Compound; Space group; System; Functional; Remark; Result
TiSi; Pnma; dissolved Cu, rich limits set by the pure elements or spontaneous vacancies, ignoring other compounds; RPBE on r2SCAN geometries; the same calculation in r2SCAN missed its lab check; "activation energy for Ti-vacancy-mediated diffusion at equilibrium under Ti-rich conditions, referenced to the most stable site 8.84 eV; equilibrium activation energy for diffusion by the Ti vacancy mechanism, relative to its most stable site (Si-rich limit) 4.40 eV"
hexagonal TiB₂; P6/mmm, no. 191; lithium impurity atoms dissolved, chemical-potential range limited by precipitation of the pure elements or by vacancies forming spontaneously, without other compounds as competing phases; PBEsol on r2SCAN geometries; "the same calculation in r2SCAN missed its lab check; may not be converged with the cell's size; this route is in doubt"; "activation energy for Ti-vacancy-mediated diffusion at equilibrium under Ti-rich conditions, referenced to the most stable site 11.12 eV; equilibrium activation energy for diffusion by the Ti vacancy mechanism, relative to its most stable site (B-rich limit) 7.73 eV"